Computed values

Task: estimate the r2SCAN+rVV10 result for the reaction AlCH3(g) + H* → AlH(CH3)* (insertion in a surface bond) at a surface Si atom on H-terminated 3C-SiC(001)-(2×1) (A = 1.52 nm² per surface cell).
Answer: Al-Si distance at the transition state (a bond that the reaction forms) 2.49 Å, Al-H distance at the transition state (a bond that the reaction forms) 1.65 Å, Si-H distance at the transition state (a bond that the reaction breaks) 1.85 Å and lower bound on the transition state's imaginary frequency 594 cm-1